Calculated properties

Task: estimate the DFT (PBE) result for monoclinic ordered Sn₀.₁₂₅Si₀.₃₇₅Ge₀.₅ (space group Cm, No. 8) (remark: doubtful: it includes the strain energy of another functional's geometry).
Answer: formation energy from the elements 0.08 eV per atom

Q: What does SCAN give for rhombohedral ordered OsGe₀.₂₅Sn₀.₇₅ (space group R3, No. 146) (remark: doubtful: it includes the strain energy of another functional's geometry)?
A: The formation energy from the elements is 0.45 eV per atom.

Task: estimate the r2SCAN meta-GGA result for monoclinic ordered Hf₀.₂₅Zr₀.₂₅Ti₀.₅GeSi (space group C2, No. 5).
Answer: formation energy from the elements -0.43 eV per atom

Q: What does DFT-LDA give for rammelsbergite (NiAs₂) (space group Pnnm, No. 58) (remark: doubtful: it includes the strain energy of another functional's geometry)?
A: The formation energy from the elements is -0.26 eV per atom.

Task: estimate the PBE+D3(BJ) result for monoclinic SnSSe (space group Cm, No. 8).
Answer: formation energy from the elements -0.44 eV per atom

Q: What does DFT (PBE) give for Lu2AlGaO6 (space group R3) (remark: doubtful: it includes the strain energy of another functional's geometry)?
A: The formation energy from the elements is -2.86 eV per atom.

Task: estimate the rev-vdW-DF2 result for orthorhombic Ti₂CuAl (space group Pmmm, No. 47).
Answer: formation energy from the elements -0.24 eV per atom

Q: What does SCAN give for trigonal Ru₂RhAl₃ (space group P3̄m1, No. 164) (remark: doubtful: it includes the strain energy of another functional's geometry)?
A: The formation energy from the elements is -1.03 eV per atom.

Task: estimate the LAK result for monoclinic PtPd₂NiGe₄ (space group Pm, No. 6) (remark: doubtful: it includes the strain energy of another functional's geometry).
Answer: formation energy from the elements -0.27 eV per atom

Task: estimate the vdW-DF-cx result for orthorhombic ordered Ba₀.₅Sr₀.₅HfO₃ (space group Cmmm, No. 65).
Answer: formation energy from the elements -3.68 eV per atom

Q: What does MACE-MPA-0 (machine-learned potential) give for rhombohedral ScAlGa₂O₆ (space group R3, No. 146)?
A: The formation energy from the elements is -2.67 eV per atom.

Q: What does PET-OMAD-S (machine-learned potential) give for Pb4TeS3 (space group Pm-3m)?
A: The formation energy from the elements is -0.44 eV per atom.

Task: estimate the PET-OMAD-S+D3(BJ) (machine-learned potential) result for monoclinic Zn₆Te₂SSe₃ (space group C2, No. 5).
Answer: formation energy from the elements -0.53 eV per atom

Task: estimate the DFT-LDA result for CsAlO2 (space group Fd-3m).
Answer: formation energy from the elements -2.83 eV per atom

Task: estimate the DFT (PBE) result for orthorhombic CoNiGeSi (space group Pmn2₁, No. 31) (remark: doubtful: it includes the strain energy of another functional's geometry).
Answer: formation energy from the elements -0.32 eV per atom

Q: What does rSCAN give for triclinic Na₈TeSeO₁₀ (space group P1, No. 1) (remark: doubtful: it includes the strain energy of another functional's geometry)?
A: The formation energy from the elements is -1.56 eV per atom.

Task: estimate the SevenNet-0 (machine-learned potential) result for Cd3ZnSe4 (space group P-43m).
Answer: formation energy from the elements -0.65 eV per atom

Q: What does PW91 give for pyrochlore Y₂Hf₂O₇ (remark: doubtful: it includes the strain energy of another functional's geometry)?
A: The formation energy from the elements is -3.65 eV per atom.

Task: estimate the rev-vdW-DF2 result for cubic MgAg₂Al (space group Fm3̄m, No. 225) (remark: doubtful: it includes the strain energy of another functional's geometry).
Answer: formation energy from the elements -0.18 eV per atom

Task: estimate the PBE+D3(BJ) result for monoclinic Zr₃TaSe₈ (space group P2/m, No. 10).
Answer: formation energy from the elements -1.20 eV per atom

Q: What does MACE-MPA-0 (machine-learned potential) give for Hf3TiO8 (space group I-42m)?
A: The formation energy from the elements is -3.56 eV per atom.

Task: estimate the DFT (PBEsol) result for triclinic ordered Sr₁.₅Ca₀.₅Pd₂In (space group P1, No. 1).
Answer: formation energy from the elements -0.65 eV per atom

Q: What does DFT-LDA give for YAl3N4 (space group Pmmm)?
A: The formation energy from the elements is -1.47 eV per atom.

Task: estimate the r2SCAN meta-GGA result for orthorhombic ordered K₀.₅Na₀.₅Ta₀.₅Nb₀.₅O₃ (space group Pmm2, No. 25) (remark: doubtful: it includes the strain energy of another functional's geometry).
Answer: formation energy from the elements -2.86 eV per atom

Q: What does rev-vdW-DF2 give for a 2D sheet of monoclinic ordered MoS₁.₅Se₀.₅ (space group P2₁/m, No. 11) (thickness 1 layer)?
A: The formation energy from the elements is -0.88 eV per atom.

Q: What does PET-OMAD-S (machine-learned potential) give for monoclinic ordered SbSn₀.₇₅Ge₁.₂₅ (space group P2, No. 3)?
A: The formation energy from the elements is 0.13 eV per atom.

Q: What does PET-OMat-S+D3(BJ) (machine-learned potential) give for orthorhombic ordered Ba₀.₅Sr₁.₅S₃ (space group Imm2, No. 44)?
A: The formation energy from the elements is -1.77 eV per atom.

Q: What does DFT (PBE) give for monoclinic NiAgAl₂ (space group C2/m, No. 12)?
A: The formation energy from the elements is -0.20 eV per atom.

Q: What does MS2 give for monoclinic ordered Sn₀.₂₅Si₀.₇₅O₂ (space group P2, No. 3) (remark: doubtful: it includes the strain energy of another functional's geometry)?
A: The formation energy from the elements is -2.46 eV per atom.

Task: estimate the r²SCAN+rVV10 result for Hf2SSeTe2 (space group Cm) (remark: doubtful: it includes the strain energy of another functional's geometry).
Answer: formation energy from the elements -1.31 eV per atom

Task: estimate the DFT (PBEsol) result for tetragonal ordered ZnS₀.₈Te₀.₂ (space group I4̄m2, No. 119).
Answer: formation energy from the elements -0.69 eV per atom

In the lab, BaCl2 (Pnma) shows a formation enthalpy of -855 kJ/mol (298 K).
Q: What does r²SCAN+rVV10 give for cotunnite-type BaCl₂?
A: The formation energy from the elements is -3.03 eV per atom.